Calculated properties

Task: estimate the r2SCAN+rVV10 result for a neutral Cu antisite on the Ga site (CuGa) (4-fold site) in Ca3Cu8Ga3 (P-1, no. 2) (28-atom cell).
Answer: density of electronic states g(E) within roughly 0.4 eV on either side of the Fermi level 0.386 states/eV per atom

Q: What does r2SCAN+SOC give for a P atom occupying a Te lattice site (PTe) in ScTeSe (Cmcm, no. 63) (25% P)?
A: The density of electronic states g(E) within roughly 0.4 eV on either side of the Fermi level is 0.187 states/eV per atom.

In the lab, TbMn2Si2 (I4/mmm) shows an ordered moment of 9 μB (for Tb).
Q: What does DFT-HSE06 give for TbMn2Si2 (I4/mmm, no. 139) (remark: not the ground state)?
A: The density of electronic states g(E) within roughly 0.4 eV on either side of the Fermi level is 0.735 states/eV per atom, the spin polarization ratio near the Fermi energy is -73.22 % and the maximum atom-resolved spin moment is 5.929 Bohr magnetons.

Task: estimate the rSCAN result for a neutral missing Li atom (VLi) (next to 4 Ga and 4 Li) in Li2RhGa (F-43m, no. 216) (32-atom cell).
Answer: density of electronic states g(E) within roughly 0.4 eV on either side of the Fermi level 0.317 states/eV per atom

In experiments on VPt3 (phase not stated), the ordered moment is 1 μB (for V, 1.7 K, atomically ordered).
Q: What does DFT (LDA) give for VPt3 (Pm-3m, no. 221)?
A: The density of electronic states g(E) within roughly 0.4 eV on either side of the Fermi level is 1.026 states/eV per atom, the spin polarization ratio near the Fermi energy is 61.39 %, the maximum atom-resolved spin moment is 1.325 Bohr magnetons, the MCA energy (positive for easy-axis anisotropy) is 0.000 meV/atom, the MAE density (easy axis if positive) is 0.000 MJ/m³ and the orbital magnetic moment of the most magnetic element is 0.017 Bohr magnetons.

Q: What does DFT-r2SCAN give for a neutral Cu vacancy in MgZr4Cu (P4/mmm) (24-atom cell)?
A: The density of electronic states g(E) within roughly 0.4 eV on either side of the Fermi level is 0.771 states/eV per atom.

Q: What does DFT-r2SCAN give for Hf3Zr4CN6 (P1)?
A: The density of electronic states g(E) within roughly 0.4 eV on either side of the Fermi level is 0.287 states/eV per atom.

Q: What does DFT-PBEsol give for a neutral W antisite on the Cu site (WCu) in WPt2Cu (P4/mmm, no. 123) (32-atom cell)?
A: The density of electronic states g(E) within roughly 0.4 eV on either side of the Fermi level is 0.539 states/eV per atom.

Task: estimate the DFT (LDA) result for a neutral Te antisite on the Sn site (TeSn) (site 2 of 2) in Sn3Te4 (R-3m, no. 166) (28-atom cell).
Answer: density of electronic states g(E) within roughly 0.4 eV on either side of the Fermi level 0.493 states/eV per atom

Task: estimate the DFT-r2SCAN result for Y3CoAl3Sn2 (P31m, no. 157).
Answer: density of electronic states g(E) within roughly 0.4 eV on either side of the Fermi level 0.366 states/eV per atom

Q: What does r2SCAN-L give for CaRuCoSi2 (I-4m2, no. 119)?
A: The density of electronic states g(E) within roughly 0.4 eV on either side of the Fermi level is 0.494 states/eV per atom.

Q: What does DFT-r2SCAN give for a Ti atom occupying an In lattice site (TiIn) in TiAl3-type Pd3In (I4/mmm, no. 139) (1 in 8)?
A: The density of electronic states g(E) within roughly 0.4 eV on either side of the Fermi level is 0.462 states/eV per atom.